Computed values

## monoclinic MgCdZn<sub>2</sub>Te<sub>2</sub>S<sub>2</sub> (#8)
optPBE-vdW results
remark: doubtful
direction-averaged hole mass m<sub>h</sub> (harmonic mean): 0.273 m_0

## Mo2N (R-3m)
HSE06 results
lowest zone-center optical phonon frequency (negative if imaginary): 133.1 cm-1

## tetragonal TiCoAl (#107), uniaxially strained by -1.5% along [001]
r²SCAN results
atomic volume: 13.4 Å³/atom

## tetragonal Mg<sub>3</sub>Zn<sub>2</sub>Te<sub>5</sub> (#119), in the Cd<sub>3</sub>Zn<sub>2</sub>Te<sub>5</sub> lattice
LDA results
theoretical min. direct gap: 1.373 eV

## GeSbO2I (I4mm)
B3PW91 results
theoretical bandgap: 2.41 eV

## A15 V<sub>3</sub>Au, -2.4% equibiaxial strain in (001)
r²SCAN results
volumetric mass density: 10.59 g cm⁻³
average nearest-neighbor distance: 2.431 Å
minimum distance from V to its nearest neighbors: 2.307 Å
maximum first-shell bond length around vanadium: 2.994 Å
strain perpendicular to the (001) plane: 1.575 %

## trigonal B<sub>3</sub>P<sub>2</sub>Sb (#156)
PBEsol results
remark: without LO-TO splitting
ω<sub>max</sub>(Γ): 796 cm-1

## Y6NbSe12 (R-3)
PBEsol results
lowest zone-center optical phonon frequency (negative if imaginary): -58.56 cm-1